DFT results

Formula  Symmetry  Theory  Density [g/cm³]  Mean distance to the nearest neighbour [Å]  Lattice constant a [Å]  Mean distance from Ca to its 6 nearest neighbours [Å]  Mean distance from Pb to its 6 nearest neighbours [Å]
Ca3PbSe4  Pm-3m  DFT-PBEsol  5.087  2.972  5.944  2.972  2.972